DFT results

| formula | symmetry | case | method | remark | result | experimental value |
|---|---|---|---|---|---|---|
| W4Mo2C3 | No. 8 | neutral molybdenum on the tungsten site (site 3 of 3), 27-atom cell | optB88-vdW | - | average DOS within approximately ±0.4 eV of the Fermi level 0.594 states/eV per atom | - |
| PbCdSTe(11-20) | No. 160 | 6.3 Å film | HSE06@PBE | - | electron affinity χ 3.0 eV | - |
| Y4AuAl3(110) | No. 123 | 10.1 Å film | hybrid DFT (HSE06) | doubtful: it includes the strain energy of another functional's geometry | surface energy per unit area 1.1 J m-2 | - |
| TaW2 | I4/mmm | Mo substituting for W, 1 in 18 | PET-OMat-S (machine-learned potential) | - | substitutional energy -0.1 eV | - |
| GeTiTe3 | No. 148 | - | DFT (LDA) | without LO-TO splitting | top zone-centre optical mode 282 cm-1 | - |
| K4MnBr6 | R-3c | neutral K vacancy (8-fold site), 44-atom cell | DFT (r2SCAN) | - | avg. 1NN radial relaxation around the defect (+ outward, − inward) 0.082 Å; maximum host-atom displacement 0.165 Å | - |
| CdO(111) | No. 223 | 5.4 Å film | BLYP | - | electron affinity χ 4.3 eV | - |
| Ti6InSb2(10-10) | No. 189 | 18.8 Å film | DFT (r2SCAN) | - | average DOS within approximately ±0.2 eV of the Fermi level 0.958 states/eV per atom | - |
| In3GaNAs3 | No. 1 | - | hybrid DFT (HSE06) | - | average DOS within approximately ±0.4 eV of the Fermi level 0.052 states/eV per atom | - |
| PbS2 | - | (010) film, about 10 Å thick, with Mn for the outermost Pb | PBEsol+SOC | - | net magnetic moment μ 1.1 μB/atom | - |
| Hf3Co4Ge2Si2 | No. 71 | neutral germanium vacancy, 33-atom cell | hybrid DFT (HSE06) | - | average DOS within approximately ±0.4 eV of the Fermi level 0.387 states/eV per atom | - |
| YInSe2(11-20) | No. 160 | 6.1 Å film | hybrid DFT (HSE06) | - | ionization energy 4.7 eV | - |
| Zn3SbI3 | No. 6 | germanium dopant on an antimony site, 1 in 4 | DFT (PBEsol) | - | calculated largest gap near EF 0.576 eV; calculated electronic gap between occupied and empty levels 0.000 eV | - |
| MgSc6Cu5 | Cmmm | (010) surface, 20.8 Å film | DFT (r2SCAN) | - | surface energy per unit area 1.3 J m-2 | - |
| TlSbTeO6 | No. 149 | neutral xenon interstitial, 27-atom cell | DD-r2SCANH+SOC | - | calculated largest gap near EF 3.994 eV; calculated electronic gap between occupied and empty levels 3.994 eV | - |
| Ca5MgGa2 | No. 69 | neutral gallium on the calcium site (14-fold site), 32-atom cell, from the pure elements | DFT (r2SCAN) | - | ΔEf 0.1 eV | - |
| Ti2CO | No. 141 | - | DFT (PBEsol) | without LO-TO splitting | top zone-centre optical mode 692 cm-1 | - |
| Pb3P2Se6 | No. 147 | - | DFT (PBEsol) | - | ΔHf -0.3 eV per atom | - |
| Al5PAsSb3(11-20) | No. 160 | 8.4 Å film | hybrid DFT (HSE06) | - | calculated band-gap energy 1.5 eV | - |
| LaCoSb2(100) | No. 129 | 10.9 Å film | DFT (r2SCAN) | - | WF 4.0 eV | - |
| Ag3AuIn4O8 | R-3m | - | DFT (PBEsol) | doubtful | harmonic mean of the directional hole effective masses 0.731 m₀ | - |
| Ti2WIn | No. 123 | neutral tungsten vacancy, 32-atom cell, from the pure elements | PET-OMat-S (machine-learned potential) | - | ΔEf 2.0 eV | - |
| KReO4 | No. 15 | - | r2SCAN0 | - | calculated largest gap near EF 6.404 eV; calculated electronic gap between occupied and empty levels 6.404 eV | - |
| SrPt4B | No. 191 | - | DFT (r2SCAN) | - | average DOS within approximately ±0.4 eV of the Fermi level 0.485 states/eV per atom | - |
| K2H6PbO6 | No. 148 | sulfur dopant on an oxygen site, 1 in 24 | DFT (r2SCAN) | - | substitutional energy 2.3 eV | - |
| Sr2HgPd4Sb3 | P-4m2 | - | DFT (r2SCAN) | - | a 4.691 Å; c lattice constant 10.60 Å; volumetric mass density 8.307 g/cm^3; mean distance to the closest neighbouring atom 2.824 Å; avg. distance from Hg to its 4 NNs 2.715 Å | - |
| HfAlC2(110) | No. 123 | 13.5 Å film | optB88-vdW | - | WF 4.5 eV | - |
| RhCu8(110) | No. 139 | 21.5 Å film | PET-MAD-S 1.6 (machine-learned potential) | - | surface energy per unit area 1.8 J m-2 | - |
| Ac4SiGeI4 | P2/m | - | rev-vdW-DF2 | - | ΔHf -1.4 eV per atom | - |
| Tl2SiSe3 | P-1 | neutral Se vacancy (site 2 of 3), 36-atom cell | HISS | - | calculated largest gap near EF 2.273 eV; calculated electronic gap between occupied and empty levels 2.273 eV | undoped Tl2SiSe3 (phase not stated): band gap 2.1 eV |
| Li3Ag8 | No. 12 | - | DFT (r2SCAN) | - | ΔHf -0.1 eV per atom | - |
| Ta2O5 | Cmmm | neutral Ta interstitial, 28-atom cell | DFT (r2SCAN) | - | maximum host-atom displacement 1.320 Å | - |